First-principles data

| Formula | System | Theory | Remark | (+2/0) charge transition level above the a-InGaZnO₄ VBM [eV] |
|---|---|---|---|---|
| O vacancy with added N near the amorphous SiO₂/amorphous InGaZnO₄ interface (model 2) | 0.5 Å into the amorphous SiO2 from interface 2 | TASK | one site in one model; the same calculation in HSE06 missed its lab check | 0.68 |